{"compound": "OsCdO4", "space_group": "Cmmm", "method": "r²SCAN", "remark": "with most of the surface rearranged", "average surface energy γ_avg of the Wulff particle [J m-2]": 0.73, "fractional area of the dominant set of symmetry-equivalent faces on the Wulff polyhedron [%]": 58, "flatness of the Wulff polyhedron": 1.17, "particle elongation (Gibbs–Wulff construction)": 1.01, "ECS sphericity": 0.92, "energy of formation of a 5 nm nanocrystal [eV per atom]": -1.066}
{"compound": "Ta3Bi2Cs3O12", "space_group": "C2/m", "method": "r2SCAN+rVV10", "average surface energy γ_avg of the Wulff particle [J m-2]": 0.28, "fractional area of the dominant set of symmetry-equivalent faces on the Wulff polyhedron [%]": 69, "flatness of the Wulff polyhedron": 3.94, "particle elongation (Gibbs–Wulff construction)": 1.2, "ECS sphericity": 0.63, "energy of formation of a 5 nm nanocrystal [eV per atom]": -2.384}
{"compound": "Ti4GeN3", "space_group": "R-3m", "method": "r²SCAN", "average surface energy γ_avg of the Wulff particle [J m-2]": 1.29, "fractional area of the dominant set of symmetry-equivalent faces on the Wulff polyhedron [%]": 98, "flatness of the Wulff polyhedron": 1, "particle elongation (Gibbs–Wulff construction)": 1.14, "ECS sphericity": 0.81, "energy of formation of a 5 nm nanocrystal [eV per atom]": -1.454}
{"compound": "CsNb6O11B2", "space_group": "P-3m1", "system": "face: (0 0 1)", "method": "r²SCAN", "average surface energy γ_avg of the Wulff particle [J m-2]": 0.50, "fractional area of the dominant set of symmetry-equivalent faces on the Wulff polyhedron [%]": 70, "flatness of the Wulff polyhedron": 5.61, "particle elongation (Gibbs–Wulff construction)": 1, "ECS sphericity": 0.59, "energy of formation of a 5 nm nanocrystal [eV per atom]": -2.286}
{"compound": "Li3Ru17", "space_group": "P-6m2", "method": "r²SCAN", "average surface energy γ_avg of the Wulff particle [J m-2]": 1.44, "fractional area of the dominant set of symmetry-equivalent faces on the Wulff polyhedron [%]": 64, "flatness of the Wulff polyhedron": 3.31, "particle elongation (Gibbs–Wulff construction)": 1, "ECS sphericity": 0.71, "energy of formation of a 5 nm nanocrystal [eV per atom]": 0.248}
{"compound": "Ca8Ba4Rb3Si5As2", "space_group": "P4/mmm", "method": "r2SCAN+rVV10", "average surface energy γ_avg of the Wulff particle [J m-2]": 0.28, "fractional area of the dominant set of symmetry-equivalent faces on the Wulff polyhedron [%]": 73, "flatness of the Wulff polyhedron": 5.38, "particle elongation (Gibbs–Wulff construction)": 1, "ECS sphericity": 0.59, "energy of formation of a 5 nm nanocrystal [eV per atom]": -0.507}
{"compound": "TlTi6B11", "space_group": "R-3m", "method": "GGA-PBEsol", "average surface energy γ_avg of the Wulff particle [J m-2]": 0.85, "fractional area of the dominant set of symmetry-equivalent faces on the Wulff polyhedron [%]": 84, "flatness of the Wulff polyhedron": 10.72, "particle elongation (Gibbs–Wulff construction)": 1}
{"compound": "La9C56", "space_group": "C2/m", "method": "r2SCAN+rVV10", "average surface energy γ_avg of the Wulff particle [J m-2]": 0.92, "fractional area of the dominant set of symmetry-equivalent faces on the Wulff polyhedron [%]": 65, "flatness of the Wulff polyhedron": 5.38, "particle elongation (Gibbs–Wulff construction)": 1.03, "ECS sphericity": 0.60, "energy of formation of a 5 nm nanocrystal [eV per atom]": 0.004}